When a neutral tellurium self-interstitial in monoclinic Pb6S2SeTe3 in C2 (supercell size: 36 atoms) is calculated with hybrid DFT (HSE06), the theoretical largest gap near E_F is 0.913 eV and the theoretical electronic gap between occupied and empty levels is 0.913 eV.
We ran DFT (r2SCAN) on the (11-20) surface of Al2BP2As in P3m1 (5.5 Å film) and found that its theoretical bandgap is 0.00 eV.